Calculated properties

When interstitially incorporated Ca in amorphous SiO2 (charge +1 e, most stable site in each amorphous cell, cell-averaged) is calculated with r2SCAN (remark: a learned potential made the glass), the net atomic charge of Ca from Bader analysis is 1.54 e and the spin moment of the whole cell (N↑ − N↓) is 1 μB.
When Y on Ca's site in CaF2 (space group Fm-3m) (charge +1, atom: Ca with 8 F at 2.33 to 2.42 Å, 3.9 Å from the defect) is calculated with r2SCAN, the ground-state q_Bader(Ca) is 1.69 e and the Bader charge difference Δq of Ca (defective minus pristine crystal) is 0.00 e.
When a single Ca atom on free-standing graphene with a double vacancy in its 555-777 reconstruction (where the adatom comes to rest) is calculated with r2SCAN+rVV10, the net atomic charge of Ca from Bader analysis is 1.48 e, the Hirshfeld spin moment of Ca is 0.00 μB, the spin moment of the whole cell (N↑ − N↓) is 0 μB and the minimum Ca–C distance is 2.47 Å.
When Ca_Al at the (11-20) prismatic stacking fault in AlN (aluminium nitride) (space group P63mc) (R = 1/2[1-101], q = -1) is calculated with r2SCAN, the Q_Bader(Ca), site nearest the fault plane is 1.44 e, the distance between calcium and its closest atom, for Ca on the site nearest the fault plane is 2.182 Å, the QTAIM charge of Ca at a site remote from the fault is 1.41 e and the nearest-neighbor distance of Ca far from the fault is 2.195 Å.
We ran r2SCAN on one excess Ca atom in hydrogenated a-SiCN at 39 at.% H (charge +2 e, most stable site in each amorphous cell, cell-averaged) (remark: the glass is a bond-switching model) and found that its net atomic charge of Ca from Bader analysis is 1.62 e and its spin moment of the whole cell (N↑ − N↓) is 0 μB.